Calculated properties

At the r2SCAN+rVV10 level, a rearranged form of bare C54-TiSi2(001), after adsorbing 11.5 H per nm² (1.57 nm² cell) (remark: a rebuilt layer, which a real surface needn't reach; from a provisional projection) shows a pre-modification mean ICOHP of intact back-bonds to Si and Ti at surface Ti sites that receive 2 added H of -1.89 eV and a bond-averaged ICOHP after surface treatment for the surviving backbonds to Si and Ti of a surface Ti atom with 2 newly attached H of -1.58 eV.